DFT results

At the r2SCAN+rVV10 level, neutral Va_Te in cubic antiperovskite Na₃TeH (pure-element reservoirs, 40-atom supercell) shows a formation energy of 4.61 eV. At the r²SCAN level, a neutral O vacancy (next to 2 Si) in GeSiN2O (Pmm2) (40-atom cell, from the pure elements) shows a formation energy of 5.68 eV. At the LDA level, a neutral Ca vacancy in Ca2OsInO6 (P21/c) (40-atom cell, from the pure elements) (remark: not the ground state; doubtful: it includes the strain energy of another functional's geometry) shows a formation energy of 6.54 eV. At the BEEF-vdW level, a neutral W vacancy in WTiC2 (Pmm2) (32-atom cell, from the pure elements) (remark: doubtful: it includes the strain energy of another functional's geometry) shows a formation energy of 4.02 eV. At the PBEsol+D3(BJ) level, a neutral Se-on-S antisite (site 3 of 3) in Zn8S5Se3 (Pmm2) (32-atom cell, from the pure elements) shows a formation energy of 0.86 eV. According to HSE, neutral Pt_Ru (site 2 of 2) in Ru₄Pt₃ (I4/mmm, no. 139) (supercell size: 35 atoms, chemical potential limit: Ru-rich) (remark: doubtful: it includes the strain energy of another functional's geometry) has a formation energy of -0.08 eV. According to r²SCAN, neutral Li_Te in a sheet of Li₂TeI₆ (pure-element reservoirs, 63-atom supercell) (remark: doubtful: it includes the strain energy of another functional's geometry) has a formation energy of 0.60 eV. According to r2SCAN+SOC, a neutral Ir vacancy (4-fold site) in CaIr2Sn2 (P4/nmm) (30-atom cell, from the pure elements) (remark: doubtful: it includes the strain energy of another functional's geometry) has a formation energy of 0.57 eV. According to SevenNet-0 (machine-learned potential), neutral Sc_Al (site 2 of 2) in ScInAlN₃ (P3m1, no. 156) (pure-element reservoirs, 36-atom supercell) has a formation energy of -1.09 eV. According to MACE-MPA-0 (machine-learned potential), neutral Va_Y (next to 8 Al, 2 Y and 4 Zn) in Y₂ZnAl₃ (Fmmm, no. 69) (pure-element reservoirs, 36-atom supercell) has a formation energy of 2.85 eV. At the optB88-vdW level, neutral Va_Te (next to 3 Mo) in WMoSe₂Te₂ (Pmm2, no. 25) (pure-element reservoirs, 24-atom supercell) shows a formation energy of 2.73 eV. At the r2SCAN+rVV10 level, a neutral F interstitial in Pt3TeS3Se2 (P3m1) (36-atom cell, from the pure elements) shows a formation energy of -1.51 eV.